Calculated properties

## exchange reaction HfCl4(g) + SiF4(g) → HfCl3F(g) + SiClF3(g)
transition-state theory with Eckart tunneling on ωB97M-V//ωB97X-D3(BJ) results
remark: not checked against measurements; part of the path wasn't followed, so the barrier may be higher
log10 of the fraction of collisions leading to reaction at 100 °C (high-pressure limit): -13.3
log10 of the fraction of collisions leading to reaction at 200 °C (high-pressure limit): -11.4
log10 of the fraction of collisions leading to reaction at 300 °C (high-pressure limit): -10.2
log10 of the fraction of collisions leading to reaction at 400 °C (high-pressure limit): -9.3

## the gas-phase ligand exchange Zr(N(CH3)2)4 + SiH2Cl2 → Zr(N(CH3)2)3Cl + SiH2ClN(CH3)2
transition-state theory with Eckart tunneling on ωB97M-V//ωB97X-D3(BJ) results
remark: not checked against measurements; overstated, as the saddle lies below the reactants
log10 of the fraction of collisions leading to reaction at 100 °C (high-pressure limit): -2.1
log10 of the fraction of collisions leading to reaction at 200 °C (high-pressure limit): -3.2
log10 of the fraction of collisions leading to reaction at 300 °C (high-pressure limit): -3.8
log10 of the fraction of collisions leading to reaction at 400 °C (high-pressure limit): -4.3

## gas-phase proton-transfer reaction Pt(CH3)I(CO)2 + HI → PtI2(CO)2 + CH4
transition-state theory with Eckart tunneling on ωB97M-V//ωB97X-D3(BJ) results
remark: this method missed its lab check on rates
log10 of the fraction of collisions leading to reaction at 100 °C (high-pressure limit): -17.1
log10 of the fraction of collisions leading to reaction at 200 °C (high-pressure limit): -14.4
log10 of the fraction of collisions leading to reaction at 300 °C (high-pressure limit): -12.6
log10 of the fraction of collisions leading to reaction at 400 °C (high-pressure limit): -11.4

## gas-phase protolysis SiH3N(CH3)2 + CH3C(O)OH → SiH2(N(CH3)2)(OC(CH3)(O)) + H2
transition-state theory with Eckart tunneling on ωB97M-V//ωB97X-D3(BJ) results
remark: this method missed its lab check on rates
log10 of the fraction of collisions leading to reaction at 100 °C (high-pressure limit): -16.7
log10 of the fraction of collisions leading to reaction at 200 °C (high-pressure limit): -14.6
log10 of the fraction of collisions leading to reaction at 300 °C (high-pressure limit): -13.2
log10 of the fraction of collisions leading to reaction at 400 °C (high-pressure limit): -12.2

## gas-phase ligand exchange Pt(acac)2 + AlI3 → Pt(acac)I + Al(acac)I2, acac: acetylacetonate
transition-state theory with Eckart tunneling on ωB97M-V//ωB97X-D3(BJ) results
remark: not checked against measurements; a far lower saddle may exist; overstated, as the saddle lies below the reactants; the pair may be trapped as a complex; another path may be far faster
log10 of the fraction of collisions leading to reaction at 100 °C (high-pressure limit): -5.4
log10 of the fraction of collisions leading to reaction at 200 °C (high-pressure limit): -5.7
log10 of the fraction of collisions leading to reaction at 300 °C (high-pressure limit): -5.8
log10 of the fraction of collisions leading to reaction at 400 °C (high-pressure limit): -5.9

## gas-phase abstraction Sc(Me-amd)Cp2 + H → Sc(CH3NC(CH3)NCH2)Cp2 + H2, Me-amd: N,N'-dimethylacetamidinate
transition-state theory with Eckart tunneling on ωB97M-V//ωB97X-D3(BJ) results
remark: not checked against measurements
log10 of the fraction of collisions leading to reaction at 100 °C (high-pressure limit): -4.3
log10 of the fraction of collisions leading to reaction at 200 °C (high-pressure limit): -4.0
log10 of the fraction of collisions leading to reaction at 300 °C (high-pressure limit): -3.8
log10 of the fraction of collisions leading to reaction at 400 °C (high-pressure limit): -3.6

## gas-phase proton-transfer reaction Zr(OH)3Cl + H2O → Zr(OH)4 + HCl
transition-state theory with Eckart tunneling on ωB97M-V//ωB97X-D3(BJ) results
remark: this method missed its lab check on rates
log10 of the fraction of collisions leading to reaction at 100 °C (high-pressure limit): -7.4
log10 of the fraction of collisions leading to reaction at 200 °C (high-pressure limit): -6.7
log10 of the fraction of collisions leading to reaction at 300 °C (high-pressure limit): -6.2
log10 of the fraction of collisions leading to reaction at 400 °C (high-pressure limit): -5.9

## gas-phase proton-transfer reaction W(CH3)4(NH2)2 + NH3 → W(CH3)3(NH2)3 + CH4
transition-state theory with Eckart tunneling on ωB97M-V//ωB97X-D3(BJ) results
remark: this method missed its lab check on rates
log10 of the fraction of collisions leading to reaction at 100 °C (high-pressure limit): -13.8
log10 of the fraction of collisions leading to reaction at 200 °C (high-pressure limit): -12.2
log10 of the fraction of collisions leading to reaction at 300 °C (high-pressure limit): -11.0
log10 of the fraction of collisions leading to reaction at 400 °C (high-pressure limit): -10.1

## gas-phase ligand exchange Ru(acac)2(CO)2 + AlH3 → RuH(acac)(CO)2 + AlH2(acac), acac: acetylacetonate
transition-state theory with Eckart tunneling on ωB97M-V//ωB97X-D3(BJ) (ωB97X-V for some structures) results
remark: not checked against measurements; one step's saddle wasn't found in DFT; overstated, as the saddle lies below the reactants
log10 of the fraction of collisions leading to reaction at 100 °C (high-pressure limit): 0.0
log10 of the fraction of collisions leading to reaction at 200 °C (high-pressure limit): -0.2
log10 of the fraction of collisions leading to reaction at 300 °C (high-pressure limit): -0.6
log10 of the fraction of collisions leading to reaction at 400 °C (high-pressure limit): -1.1

## gas-phase oxidative addition Ru(acac)2(CO) + HI → RuH(acac)2I(CO), acac: acetylacetonate
transition-state theory with Eckart tunneling on ωB97M-V//ωB97X-D3(BJ) results
remark: this method missed its lab check on rates; may be far slower at low pressure
log10 of the fraction of collisions leading to reaction at 100 °C (high-pressure limit): -7.7
log10 of the fraction of collisions leading to reaction at 200 °C (high-pressure limit): -7.0
log10 of the fraction of collisions leading to reaction at 300 °C (high-pressure limit): -6.6
log10 of the fraction of collisions leading to reaction at 400 °C (high-pressure limit): -6.2

## exchange reaction Mo(CH3)2F4(g) + Al(CH3)3(g) → Mo(CH3)3F3(g) + Al(CH3)2F(g)
transition-state theory with Eckart tunneling on ωB97M-V//ωB97X-D3(BJ) results
remark: not checked against measurements; a lower saddle may exist; overstated, as the saddle lies below the reactants; the pair may be trapped as a complex
log10 of the fraction of collisions leading to reaction at 100 °C (high-pressure limit): -3.0
log10 of the fraction of collisions leading to reaction at 200 °C (high-pressure limit): -3.8
log10 of the fraction of collisions leading to reaction at 300 °C (high-pressure limit): -4.2
log10 of the fraction of collisions leading to reaction at 400 °C (high-pressure limit): -4.5

## gas-phase reaction of IrH(CO)3 with SiH2Cl2 giving the oxidative-addition product IrH(SiH2Cl)Cl(CO)3
transition-state theory with Eckart tunneling on ωB97M-V//ωB97X-D3(BJ) results
remark: this method missed its lab check on rates; may be far slower at low pressure
log10 of the fraction of collisions leading to reaction at 100 °C (high-pressure limit): -13.5
log10 of the fraction of collisions leading to reaction at 200 °C (high-pressure limit): -12.0
log10 of the fraction of collisions leading to reaction at 300 °C (high-pressure limit): -11.0
log10 of the fraction of collisions leading to reaction at 400 °C (high-pressure limit): -10.3